DFT results

GGA-PBEsol run on YNi2Ga (space group P63/mmc) finished: mean density of states in a window of roughly ±0.4 eV centred on EF = 0.599 states/eV per atom
GGA-PBEsol run on Co2Cu5 (space group Immm) finished: calculated VBM–CBM gap = 0.00 eV
GGA-PBEsol run on AuBi2Te(11-20) surface (space group R-3m), 8.3 Å thin film finished: work function φ = 4.40 eV
vdW-DF3-opt1 run on Cs2PdTeSe (space group Pmc21) (remark: doubtful: the cell and its end members may not have kept one structure) finished: Cs2PdTe2–Cs2PdSe2 mixing energy (Pbam endmembers as reference) = 6.420 meV atom⁻¹